r2SCAN on HSE06 geometries gives a complex of Sn-site Al and Sn-site Sb (AlSn–SbSn) in rutile SnO2 (charge +1, spin 1/2, about C1 symmetry, nucleus: Sn with 6 O at 2.03 to 2.22 Å, 2.22 Å from the atom with the most spin, the lower in isotropic coupling's size of 2 such) (remark: the isotropic part lacks core polarization) an isotropic ¹¹⁹Sn hyperfine coupling a of 122 MHz and an axial ¹¹⁹Sn hyperfine coupling b (A∥ = a + 2b) of 5.92 MHz.